First-principles data

At the DFT-r2SCAN level, NbAlB3 in Cmcm, No. 63 shows a distance between nearest boron atoms of 1.77 angstrom, a minimum Al–B interatomic distance of 2.20 angstrom and a minimum Nb–B interatomic distance of 2.44 angstrom.
At the DFT-r2SCAN level, Ca2LaAg2Sn2 in R-3m, No. 166 shows a minimum Ag–Sn interatomic distance of 2.80 angstrom, a minimum Ca–Sn interatomic distance of 3.19 angstrom and a minimum La–Ag interatomic distance of 3.49 angstrom.